Simulation summary

1. layered hexagonal (held flat) GaN with B on 8.33% of the cation sites, clamped to the wurtzite phase's (0001) plane at -1% biaxial strain, one quasi-random Ga44B4N48 cell: r2SCAN+rVV10 volume per cation site 22.09 Å³, c/a ratio 1.723, mean in-plane stress (positive if tensile) -18.0 GPa
2. (Ga, Ta):Hf0.5Zr0.5O2, antipolar orthorhombic Pbca, Ga/(all cations) = 3.12%, Ta/(all cations) = 3.12%, stress-free, one quasi-random Hf15Zr15GaTaO64 cell: r2SCAN+rVV10 volume per cation site 33.03 Å³
3. Pca2₁ ZrO2, (001) film at +2% biaxial strain, uniform polarization reversal with the polar and spacer layers swapping roles: r2SCAN+rVV10 volume per cation site (at the transition state) 34.99 Å³, calculated band gap (at the transition state) 4.7 eV
4. orthorhombic Pbcn Hf0.5Zr0.5O2, clamped to the polar phase's (001) plane at -2% biaxial strain, in its own lowest orientation, one quasi-random Hf16Zr16O64 cell: r2SCAN+rVV10 volume per cation site 36.37 Å³, mean in-plane stress (positive if tensile) -2.7 GPa